First-principles data

ordered Ga0.125Al0.875N [Cm], nickel incorporated on the aluminum sublattice, an ordered alloy, on the 2a site with 4 N neighbours at a mean 1.90 Å | DD-RSH-CAM (remark: less sure for a partly filled d or f shell; this method missed its lab check) | (0/+) CTL above the VBM: 0.35 eV | (0/+) CTL below the CBM: 5.63 eV | (−/0) CTL above the VBM: 2.20 eV | (−/0) CTL below the CBM: 3.79 eV
gaseous CoClBr2, name: dibromochlorocobalt | ωB97M-V//ωB97X-D3(BJ) | spin multiplicity of the ground state: 5
uncovered (111) face of iridium, C atom (bonded to 3 H and Si; one of 3 alike) of intact adsorbed SiMe3(OMe), coverage 0.98 per nm² | PBEsol ΔSCF on r2SCAN+rVV10 geometries (remark: not checked against measurements) | core-level C 1s binding-energy shift (relative to C bonded to 3 H and Si in gaseous SiMe3(OMe), after adding the adsorbate-free surface's work function): -0.75 eV
Ru(Me-amd)2(CO)2 adsorbed on Ru(10-15) precovered with 5.9 CO per nm², 1.69 nm² cell, Me-amd: N,N'-dimethylacetamidinate | rev-vdW-DF2 | Bader net charge Q_ads: -0.65 e | Δφ on adsorption: -1.57 eV | largest harmonic frequency of the adsorbed species: 3078 cm-1
gaseous BCl2(OSiMe3), name: dichloro(trimethylsiloxy)borane | r2SCAN-D4//ωB97X-D3(BJ) (remark: not checked against measurements; the ion is at best metastable; a dipole-bound anion wouldn't show in this basis) | adiabatic electron affinity: -0.02 eV
aqueous half-reaction [Cu(H2O)6]³⁺ + e⁻ ⇌ [Cu(H2O)6]²⁺ | ωB97M-V/C-PCM//B3LYP-D4 with no outer waters and a literature proton hydration energy (remark: the same calculation in ωB97M-V/SMD missed its lab check) | standard potential E° vs. SHE: 4.52 V
In2O3 in the amorphous phase, O atom (neighbours In at 2.09 Å (which has 5 O), In at 2.12 Å (5 O), In at 2.21 Å (6 O)), defect-free, quenched sample 3, 1 eV broadening, energy scale calibrated to ZnO's measured peak | r2SCAN with half a core hole (remark: not checked against measurements; a learned potential made the glass) | O K-edge absorption intensity at the top of peak 1 of 2 (as a cross section): 0.97 Mb | peak absorption cross section at the oxygen K edge (2nd peak out of 2): 0.99 Mb
the aqueous cleavage of the Si-N bond of Si(NH2)2F-NHSiH3 (a cluster model of silicon nitride) by NH3, 3 further explicit waters, etchant at 1 mol/L, associative path | ωB97M-V/C-PCM//B3LYP-D4 (remark: this method missed its lab check; in ωB97M-V/SMD it lies below a neighboring minimum, so is no barrier from that side) | free energy of the H-transfer transition state TS4 relative to the isolated reactants at 25 °C: 80.7 kJ mol⁻¹